NbTaMo4 [P3m1, No. 156] by PBEsol -> elastic stiffness constant C33 371.4 GPa, elastic stiffness constant C44 120.2 GPa, ħω_p (directional average) 7.442 eV, in-plane Drude plasma frequency 7.735 eV, Drude plasma energy ħω_p along the c axis 6.818 eV, direction-averaged ρλ 7.550 10⁻¹⁶ Ω m²
Al2TeSe4 [I4/m, No. 87] by LDA -> elastic stiffness constant C33 93.31 GPa, elastic stiffness constant C44 21.34 GPa, Voigt-Reuss-Hill Poisson ratio ν_VRH 0.164, isotropic aggregate VP 3.485 km/s, S-wave velocity of the polycrystalline material 2.208 km/s, θD^el 248.5 K
YRuSi [P4/nmm, No. 129] by PBEsol -> elastic stiffness constant C33 152.7 GPa, elastic stiffness constant C44 47.61 GPa, Voigt-Reuss-Hill Poisson ratio ν_VRH 0.266, isotropic aggregate VP 5.527 km/s, S-wave velocity of the polycrystalline material 3.119 km/s, θD^el 388.9 K
Sn7Ge4Si [P3m1, No. 156] by PBEsol -> elastic stiffness constant C33 97.55 GPa, elastic stiffness constant C44 24.57 GPa, Voigt-Reuss-Hill Poisson ratio ν_VRH 0.273, empirical-model Hv 4.051 GPa, isotropic aggregate VP 3.986 km/s, S-wave velocity of the polycrystalline material 2.228 km/s
Ag5InF8 [I-4, No. 82] by r2SCAN -> elastic stiffness constant C33 115.8 GPa, elastic stiffness constant C44 2.39 GPa, Voigt-Reuss-Hill Poisson ratio ν_VRH 0.463
BaZnIn3 [I-4m2, No. 119] by HISS -> elastic stiffness constant C33 80.74 GPa, elastic stiffness constant C44 18.38 GPa, Voigt-Reuss-Hill Poisson ratio ν_VRH 0.285, isotropic aggregate VP 3.309 km/s, S-wave velocity of the polycrystalline material 1.815 km/s, θD^el 198.8 K
PtNiSi4 [R-3m, No. 166] by r2SCAN -> elastic stiffness constant C33 238.3 GPa, elastic stiffness constant C44 36.28 GPa, Voigt-Reuss-Hill Poisson ratio ν_VRH 0.428, isotropic aggregate VP 5.287 km/s, S-wave velocity of the polycrystalline material 1.870 km/s, θD^el 259.0 K
Hf2GaAs3 [P-4m2] by PBEsol -> elastic stiffness constant C33 231.4 GPa, elastic stiffness constant C44 50.57 GPa, ħω_p (directional average) 4.199 eV, in-plane Drude plasma frequency 4.846 eV, Drude plasma energy ħω_p along the c axis 2.436 eV, direction-averaged ρλ 19.00 10⁻¹⁶ Ω m²